DFT results

When Ti3GeTe8 [P2] is calculated with r2SCAN+SOC (remark: doubtful: it includes the strain energy of another functional's geometry), the energy relative to the composition-weighted average of GeTe₂ and TiTe₂ in their Pbcn forms is 21.07 meV atom⁻¹.